Simulation summary

| Crystal | Symmetry | System | Theory | Remark | Result |
|---|---|---|---|---|---|
| AgInTe2 (silver indium telluride) | P3m1 | (11-20)-oriented surface, 4.6 Å slab | LDA | - | electron affinity 4.0 eV |
| scheelite-type YVO4 | I41/a | In substituting for V, 1 in 4 | PBEsol | - | substitution energy 7.8 eV |
| Ba2SrS3 | P-3m1 | (10-10) surface, 3.8 Å film | LDA | - | ionization potential 3.7 eV |
| Ta5Mo (10-10) surface | P-3m1 | 4.0 Å slab | EAM (force field) | - | surface energy 2.5 J/m² |
| CoCl3 (cobalt(III) chloride) | R-3 | nanosheet, number of layers: 2 | LDA | doubtful | mean electron mass 7.18 electron masses |
| In5AlN5As | P3m1 | - | HSE06 | - | computed gap between filled and empty levels 0.000 eV |
| Sr2YCu3O6 | - | (101)-oriented film, about 11 Å thick, orientation given in the ordered crystal's axes, with gold in place of the outermost copper | PBEsol | - | work function 4.5 eV |
| La8Pt2Se2TeS3 | C2/m | - | HSE06 | - | density of states within about 0.4 eV of the Fermi level 0.527 states/eV per atom |
| Y3AsS2 (11-20) surface | P-3m1 | 7.9 Å slab | r2SCAN+SOC | doubtful: it includes the strain energy of another functional's geometry | surface energy 1.2 J/m² |
| Cd6STe5 | C222 | Sb substitutional on Te (Sb_{Te}) (site 1 of 3), substitution level 1/20 | r2SCAN | - | net spin moment of the cell 1 μB; largest spin moment on one atom 0.287 μB |
| Nb5Te4 | I4/m | - | LAK | - | density of states within about 0.4 eV of the Fermi level 0.562 states/eV per atom |
| Ru3Ir | P63/mmc | (0001) surface, 8.6 Å film | PBEsol | - | work function 5.3 eV |
| La4AlSbSeS | P-1 | - | MACE-MPA-0 (machine-learned potential) | - | shear modulus (Hill average) 24.95 GPa; Young's modulus (Hill average) 65.11 GPa; energy of mixing from La4AlSbSe2 and La4AlSbS2 in the P2/m structure 5.056 meV/atom; Poisson's ratio (Hill average) 0.305; longitudinal speed of sound in a polycrystal 3.999 km/s; transverse speed of sound in a polycrystal 2.119 km/s |
| BeZnTeS | Cm | - | r2SCAN | - | volume 21 Å³ per atom |
| LaCoIn5 | P4/mmm | neutral La-on-In antisite defect (La_{In}) (12-fold site), 28-atom supercell, referenced to the pure elements | PET-OMat-S (machine-learned potential) | - | defect formation energy 1.1 eV |
| ZnHg3Ge2Te8 | C2 | - | MS0 | doubtful: the gap is so narrow that the bands may be inverted | hole mass (harmonic mean over directions) 0.093 m_e |
| V7Pt | I4/mmm | - | PBEsol | - | bulk modulus 221 GPa |
| Cd3SeTe2 | P-4m2 | S substitutional on Te (S_{Te}) (site 2 of 3), substitution level 1/8 | r2SCAN | - | lattice constant a 4.506 Å; lattice constant c 18.98 Å; mean distance from the doped site to its 4 nearest neighbours 2.581 Å; change in volume per atom -2.680 % |
| YIr2Si2 | Cmme | Zr substitutional on Y (Zr_{Y}), substitution level 1/6 | PBEsol | - | substitution energy 0.7 eV |
| Au2SnSb2 (0001) surface | R-3m | 8.0 Å slab | HSE06 | - | work function 4.4 eV |
| LiTl2TiCl6 (10-10) surface | R-3 | 8.0 Å slab | PBEsol | - | work function 4.3 eV |
| Ba2Mg2AsPO | Cmcm | - | PBEsol | - | volume 23 Å³ per atom |
| CaPd6As4 | P-6m2 | - | r2SCAN | - | density of states within about 0.4 eV of the Fermi level 0.504 states/eV per atom |
| rhombohedral perovskite lanthanum aluminate | - | Ta substitutional on La (Ta_{La}), substitution level 1/8 | PBEsol | - | lattice constant a 5.343 Å; lattice constant c 13.09 Å; change in volume per atom -0.045 % |